Simulation summary

PBE run on monoclinic Fe3CoNi8 (space group P2/m, No. 10), +1.5% uniaxial deformation along [001] finished: maximum first-shell Fe–neighbour separation r_max = 2.556 Å, mean lateral strain ε_lat = -0.476 %
PBE run on orthorhombic MgFeCr4O8 (space group Imm2, No. 44), +1.5% uniaxial deformation along [100] finished: maximum first-shell Fe–neighbour separation r_max = 1.994 Å, mean lateral strain ε_lat = -0.522 %